First-principles data

r²SCAN+rVV10 gives the tetragonal NbRu(110)/trigonal SrMg2As2(10-11) interface (remark: this method failed a lab check: work of separation) a W_sep of 1.59 J/m^2.